Simulation summary

RPBE ΔSCF on r²SCAN+rVV10 geometries gives a surface Ru atom (bonded to 9 Ru, and to C and Ru of the adsorbate; 0.1 Å below the adsorbate-free surface's top heavy atom) beside reacted tricarbonyl(2,3-dimethylbutadiene)ruthenium (split into C8H10O2Ru (on Ru) and CO (on Ru)) on clean Ru(0001) (at a coverage of 0.99/nm²) (remark: its lab check passed, but had no case like this; other products may be lower) an E_B(Ru 3d5/2) (E_F = 0, calibrated to one experimental line) of 279.72 eV and a Ru 3d5/2 core-level shift with respect to the substrate line of -0.28 eV.